Calculated properties

alpha-CsCl
functional: GGA-PBE
lattice parameter a: 4.207 Å
experimental value: a = 4.11 Å (CsCl type)